| formula | symmetry | system | method | remark | result |
|---|---|---|---|---|---|
| AuAg₉In₂ | Cmmm, No. 65 | - | DFT (LDA) | - | DOS within ~0.4 eV of EF 0.289 states/eV per atom |
| NbMo₃S₈ | P6̄m2, No. 187 | - | PBE+D3(BJ) | doubtful | DOS within ~0.4 eV of EF 0.188 states/eV per atom |
| AlBAs₂ | Amm2, No. 38 | - | r2SCAN+rVV10 | - | DOS within ~0.4 eV of EF 0.283 states/eV per atom |
| Nb₃Mo₅N₈ | Cm, No. 8 | -0.8% uniaxial strain along [100] | DFT-PBE | doubtful: the differences between the cells may be largely numerical noise or rounding | DOS within ~0.4 eV of EF 0.451 states/eV per atom |
| ZnMn2Se4 | Fd-3m | +0.5% uniaxial strain along [001] | DFT-PBE | - | DOS within ~0.4 eV of EF 0.523 states/eV per atom; spin polarization around the Fermi energy 28.30 %; maximum site-projected spin moment 3.619 Bohr magnetons |
| hexagonal pentaniobium trisilicide | - | - | DFT-PBE | - | DOS within ~0.4 eV of EF 0.686 states/eV per atom |
| Ti₂TaMoAl₁₂ | P4/mmm, No. 123 | +4.5% shear strain between [110] and [001] | r2SCAN+rVV10 | - | DOS within ~0.4 eV of EF 0.288 states/eV per atom |
| In4Ga2N3As3 | Cm | - | DFT-PBE | - | DOS within ~0.4 eV of EF 0.136 states/eV per atom |